{"compound": "CoIn2O4", "space_group": "Fd-3m", "system": "neutral Co vacancy, 28-atom cell", "method": "r²SCAN", "mean outward shift of the defect site's first shell of neighbours [Å]": 0.179, "largest shift of a host atom [Å]": 0.192}
{"compound": "hcp Rh", "system": "neutral vacancy, 36-site supercell", "method": "GGA-PBEsol", "mean outward shift of the defect site's first shell of neighbours [Å]": -0.043, "largest shift of a host atom [Å]": 0.053}
{"compound": "Na3AuIn2", "space_group": "Fd-3m", "system": "neutral Au-on-Na antisite defect, 24-site supercell", "method": "r²SCAN", "mean outward shift of the defect site's first shell of neighbours [Å]": -0.105, "largest shift of a host atom [Å]": 0.233}
{"compound": "MgPd4Zn2Ga", "space_group": "P4/mmm", "system": "neutral Zn monovacancy (next to 4 Ga and 8 Pd), 32-site supercell", "method": "r²SCAN", "mean outward shift of the defect site's first shell of neighbours [Å]": -0.036, "largest shift of a host atom [Å]": 0.076}
{"compound": "TiSn3S5Se3", "space_group": "P1", "system": "neutral Se monovacancy (site 2 of 3), 24-site supercell", "method": "r²SCAN+D3(BJ)", "mean outward shift of the defect site's first shell of neighbours [Å]": 0.014, "largest shift of a host atom [Å]": 0.501}
{"compound": "Ge3STe2", "space_group": "P1", "system": "neutral Te monovacancy (site 2 of 4), 48-site supercell", "method": "GGA-PBEsol", "mean outward shift of the defect site's first shell of neighbours [Å]": -0.744, "largest shift of a host atom [Å]": 3.316}
{"compound": "In7N2PAs4", "space_group": "Imm2", "system": "neutral P-on-In antisite defect (site 1 of 7), 28-site supercell", "method": "r²SCAN", "remark": "doubtful: a label or description may not fit the structure that was computed", "mean outward shift of the defect site's first shell of neighbours [Å]": -0.649}
{"compound": "Hf5TiN6", "space_group": "R32", "system": "neutral Hf monovacancy (site 2 of 2), 48-site supercell", "method": "r²SCAN", "mean outward shift of the defect site's first shell of neighbours [Å]": 0.079, "largest shift of a host atom [Å]": 0.087}
{"compound": "LaYSc6", "space_group": "P-6m2", "system": "neutral La-on-Sc antisite defect (site 2 of 2), 24-site supercell", "method": "r²SCAN", "mean outward shift of the defect site's first shell of neighbours [Å]": 0.052, "largest shift of a host atom [Å]": 0.088}
{"compound": "La3Cu4Zn7", "space_group": "C2/m", "system": "neutral La vacancy (site 1 of 2), 28-atom cell", "method": "r²SCAN", "mean outward shift of the defect site's first shell of neighbours [Å]": -0.087, "largest shift of a host atom [Å]": 0.786}
{"compound": "MgY2In9", "space_group": "P4/mmm", "system": "neutral Y-on-In antisite defect (site 1 of 4), 24-site supercell", "method": "r²SCAN", "mean outward shift of the defect site's first shell of neighbours [Å]": 0.001, "largest shift of a host atom [Å]": 0.089}
{"compound": "Y6Ge2Se3S", "space_group": "P-1", "system": "neutral Se monovacancy (site 2 of 2), 36-site supercell", "method": "r²SCAN", "mean outward shift of the defect site's first shell of neighbours [Å]": -0.001, "largest shift of a host atom [Å]": 0.039}
{"compound": "ordered GaAs0.625Sb0.375", "space_group": "Pmm2", "system": "neutral As-on-Ga antisite defect (site 1 of 6), 32-site supercell", "method": "r²SCAN", "mean outward shift of the defect site's first shell of neighbours [Å]": 0.122, "largest shift of a host atom [Å]": 0.161}
{"compound": "MgCd3Zn2O6", "space_group": "Pm", "system": "neutral Cd vacancy (site 3 of 3), 24-atom cell", "method": "r²SCAN", "mean outward shift of the defect site's first shell of neighbours [Å]": 0.158, "largest shift of a host atom [Å]": 0.298}
{"compound": "Na2YScSe4", "space_group": "P2/m", "system": "neutral Sc monovacancy, 32-site supercell", "method": "r²SCAN", "mean outward shift of the defect site's first shell of neighbours [Å]": 0.125, "largest shift of a host atom [Å]": 0.145}
{"compound": "Li2ThTl2S4", "space_group": "C2/m", "system": "neutral S-on-Tl antisite defect, 36-site supercell", "method": "r²SCAN", "mean outward shift of the defect site's first shell of neighbours [Å]": 0.105, "largest shift of a host atom [Å]": 1.211}